Calculated properties

Zn2HfO4 (C2/m), +1% biaxial strain in the (010) plane, other dimensions held | MACE-MPA-0+D3(BJ) (machine-learned potential) | frequency of the lowest Γ-point optical mode (negative values denote imaginary frequencies) 86.02 cm-1
Sn<sub>2</sub>ZnBeAs<sub>4</sub> (I-42m) | DFT (r2SCAN) | frequency of the lowest Γ-point optical mode (negative values denote imaginary frequencies) 74.86 cm-1
KSnH (Ama2) | DFT (LDA) | cell volume per atom 24.9 Å^3/atom
Ba2MgWO6 (Fm-3m), on the lattice of Ba2CdWO6 | r²SCANh | calculated band gap 4.02 eV
NaGaSe2 (I-42d) | PET-MAD-S 1.6 (machine-learned potential) | cell volume per atom 26.5 Å^3/atom
AlPd (P2<sub>1</sub>3) | rSCAN | average DOS within approximately ±0.2 eV of the Fermi level 0.257 states/eV per atom
MgHfO<sub>3</sub> (magnesium hafnate) (R3c) | hybrid DFT (HSE06) | formation enthalpy -3.27 eV/atom
CuAu<sub>3</sub> (Cmmm) | HSE03 | calculated band gap 0.00 eV; vs experiment: CuAu3 (ordered L1_2, Pm-3m): band gap 0 eV (metallic, no gap)